Calculated properties

r2SCAN+rVV10 gives the etch step *ReF + *F → ReF2(g) (the Re is an adatom, and takes F from the terrace) on Re(0001) at a terrace loading of 1.0 F/nm² (1.05 nm² surface cell) a Re-F distance at the transition state (a bond that the reaction forms) of 2.24 Å, a Re-F distance at the transition state (a bond that the reaction breaks, shortest of 3) of 2.11 Å, a Re-F distance at the transition state (a bond that the reaction breaks, longest of 3) of 3.82 Å and a lower bound on the transition state's imaginary frequency of 85 cm-1.
r2SCAN with a full core hole gives the mean spectrum of 8 random O atoms in amorphous multicomponent oxide with In, Ga and Zn cations in a mole ratio of 4:1:1 (defect-free, melt-quenched sample 3, broadened by 1 eV, energy scale aligned to the experimental peak of ZnO) (remark: such values missed their lab check; a learned potential made the glass) an onset of the O K-edge absorption (where the cross-section reaches 0.25 Mb) of 531.70 eV, a centroid of the O K-edge absorption (over 528 to 548 eV) of 538.29 eV, a peak energy of the O K-edge absorption (1st of 2 peaks) of 533.7 eV and a peak energy of the O K-edge absorption (2nd of 2 peaks) of 537.4 eV.
HSE06 predicts that polar orthorhombic (Pca21) ZrO2 with Gd on 3.12% of the cation sites and F on 1.56% of the anion sites (stress-free, one quasi-random Zr31GdO63F cell) (remark: not checked against measurements) has a Hill bulk modulus of 205 GPa and a Hill shear modulus of 106 GPa.
r2SCAN+rVV10 gives TiO$_{2}$ in the rutile structure with Al on 2 of the Ti sites and 1 O site left vacant in 8 formula units (lowest-energy configuration found, (101) film coherently strained to MoO$_{2}$, space group P1) (remark: not checked against measurements) a mean bond length of Al of 1.897 Å, a shortest bond of Al of 1.775 Å, an effective coordination number of Al of 5.2, a largest displacement of Al from its ideal site of 0.29 Å, a mean bond length of Ti of 1.928 Å and a shortest bond of Ti of 1.734 Å.
HSE06 predicts that F on O's site next to a vacancy of O in HfZrO4 in Pc (an ordered alloy, in its lowest form at each charge) (remark: not checked against measurements) has a lowest principal value of the elastic dipole (positive if it expands the crystal) (charge +1, Fermi level at the valence band top) of -5.4 eV, a middle principal value of the elastic dipole (positive if it expands the crystal) (charge +1, Fermi level at the valence band top) of -2.8 eV and a highest principal value of the elastic dipole (positive if it expands the crystal) (charge +1, Fermi level at the valence band top) of 3.0 eV.
PBEsol (partly with r2SCAN force constants) + T-matrix and Boltzmann transport gives Ta on In's site in ZnInGaO4 in R3m (ordered model, charge +2, no free-carrier scattering, averaged over directions) (remark: the same calculation in r2SCAN missed its lab check on dopants that give free carriers; the defect's scattering is probably a little low; the real, disordered material conducts heat much less well) a lattice thermal conductivity at 300 K (1e17 defects/cm³) of 23.2 W/(m K), a lattice thermal conductivity at 300 K (1e18 defects/cm³) of 23.1 W/(m K), a lattice thermal conductivity at 300 K (1e19 defects/cm³) of 22.5 W/(m K), a lattice thermal conductivity at 300 K (1e20 defects/cm³) of 18.9 W/(m K) and a lattice thermal conductivity at 300 K (1e21 defects/cm³) of 11.3 W/(m K).
r2SCAN+rVV10 gives the reaction Ru(dmpd)2 → C14H21Ru* + H* (by C-H scission; Ru(dmpd)2 = bis(2,4-dimethylpentadienyl)ruthenium) at a full inhibitor layer of acetic acid (bound by AcOH → C2H3O2* + ½ H2; 7.6 per nm²), less one molecule per cell, on Ru (0001), bare (1.57 nm² supercell) a Bader charge of the reacting Ru atom at the transition state of 0.07 e, a Bader charge of the reacting C atom at the transition state of -0.07 e and a Bader charge of the reacting H atom at the transition state of -0.14 e.
HSE06 on r2SCAN geometries gives an In atom (bonded to 6 O; 3.15 Å from the defect) at interstitial H (charge +1; as a hydroxyl; nearest metals Zn at 2.3 Å, In at 2.4 Å, In at 2.5 Å, Zn at 2.6 Å and In at 3.0 Å) in amorphous In-Ga-Zn oxide (In:Ga:Zn = 5:1:6) (remark: such values missed their lab check, which had only other elements; a learned potential made the glass) a quadrupole coupling C_Q of ¹¹⁵In of -158 MHz.
HSE06 on r2SCAN geometries predicts that an In atom (bonded to 6 O at 2.08 to 2.43 Å) in amorphous multicomponent oxide with In, Ga and Zn cations in a mole ratio of 5:1:3 (sample 2, generated by quenching, no defect introduced) (remark: such values missed their lab check, which had only other elements; a learned potential made the glass) has a quadrupole coupling C_Q of ¹¹⁵In of -266 MHz.
ωB97M-V//r2SCAN+rVV10 predicts that RuO$_{4}$ on the wurtzite ZnO(10$\bar{1}$0) facet, hydroxylated with 3.0 terminal and 3.0 bridging OH per nm² and carrying 3.0 H$_{2}$O per nm² (0.75 intact molecules per nm²) (remark: not checked against measurements) has an adsorption energy (negative if bound) of -0.51 eV.
PBEsol ΔSCF on r2SCAN+rVV10 geometries predicts that a surface Mo atom (bonded to 10 Mo, and to Cl of the adsorbate; level with the adsorbate-free surface's top heavy atom; one of 5 alike) beside reacted SiH2Cl2 (split into SiH2 (on Mo) and 2 × Cl (on Mo)) on bare (110)-oriented molybdenum surface (adsorbed at a surface density of 0.89 × 10¹⁴ per cm²) (remark: its lab check passed, but had no case like this; other products may be lower) has a core-level Mo 3d5/2 binding energy (from the Fermi level, calibrated to one measured line) of 227.74 eV and a core-level Mo 3d5/2 binding-energy shift (relative to the substrate's own line) of -0.15 eV.
ωB97M-V//ωB97X-D3(BJ) predicts that the gas-phase dissociation GeMe3(NCO)⁺ → GeMe2(NCO)⁺ + CH3 (remark: not checked against measurements) has a dissociation energy at 0 K of 0.72 eV.
ωB97X-D3(BJ) predicts that gaseous ZrCl(NMe2)2 (name: chlorobis(dimethylamido)zirconium) has a Zr-Cl distance of 2.392 Å, a Zr-N distance (center to ligand) of 2.017 Å, a Cl-Zr-N angle of 120 degrees and a N-Zr-N angle of 120 degrees.
PBE0-D3(BJ)/SMD//B3LYP-D4 predicts that the aqueous cleavage of the Si-H bond of Si(SiH3)(CH3)(OH)-H (a cluster model of silicon with carbon) by F⁻ (associative alternative to the lowest reaction path identified, at 1 M etchant with 3 more explicit waters) (remark: this method missed its lab check) has a Gibbs energy barrier at 25 °C (largest rise from the reactants or any minimum reached first) of 81.8 kJ/mol.
r2SCAN gives an In atom (neighbours O at 2.10, 2.10, 2.10, 2.15 and 2.27 Å; nearest metal Ga at 2.98 Å; 4.73 Å from the defect) at an O vacancy (charge +1; the missing O was bonded to 1 In and 2 Ga; nearest metals In at 2.1 Å, Ga at 2.1 Å, Ga at 2.8 Å, Ga at 3.2 Å and Ga at 3.3 Å) in amorphous multicomponent oxide with In, Ga and Zn cations in a mole ratio of 1:3:2 (remark: a learned potential made the glass; it may ionize in a larger cell; this form is never the stable one in HSE06) a net s spin on the atom (in its PAW sphere) of 0.009 electrons, a net p spin on the atom (in its PAW sphere) of 0.003 electrons and a net d spin on the atom (in its PAW sphere) of 0.001 electrons.
RPBE//rev-vdW-DF2 gives the splitting of surface-bound PO into adsorbed oxygen and phosphorus atoms on Ir(211) an activation barrier from the adsorbed reactant of 0.99 eV.